{"compound": "Pd2AuZn3", "space_group": "P4/mmm", "method": "revTPSS", "electronic DOS in a window of about ±0.2 eV centered on the Fermi energy [states/eV per atom]": 0.298}